According to PBEsol ΔSCF on r2SCAN+rVV10 geometries, a surface Al atom (bonded to 5 O; 1.5 Å below the adsorbate-free surface's top heavy atom) beside intact adsorbed MoF6 on clean α-Al2O3(0001) (at a coverage of 0.73/nm²) (remark: its lab check passed, but had no case like this; partly dissociated, with a bond stretched by over 18%; at best metastable, as a reacted form is lower; a bond of the surface opens) has a XPS chemical shift of Al 2p3/2 from the substrate component of 0.23 eV.

At the RPBE ΔSCF on r2SCAN+rVV10 geometries level, a surface Al atom (bonded to 6 Ni and 2 Al, and to F of the adsorbate; 0.2 Å above the adsorbate-free surface's top heavy atom; one of 2 alike) beside intact adsorbed TiF4 on pristine NiAl (110) facet (at a coverage of 1.08/nm²) (remark: its lab check passed, but had no case like this) shows a XPS chemical shift of Al 2p3/2 from the substrate component of 0.55 eV.

At the PBEsol ΔSCF on r2SCAN+rVV10 geometries level, a surface Al atom (bonded to 6 Ru and 3 Al, and to Zn of the adsorbate; 0.1 Å below the adsorbate-free surface's top heavy atom; one of 2 alike) beside intact adsorbed ZnEt2 on bare RuAl(110) (coverage 1.00 per nm²) (remark: its lab check passed, but had no case like this; at best metastable, as a reacted form is lower) shows a XPS chemical shift of Al 2p3/2 from the substrate component of 0.01 eV.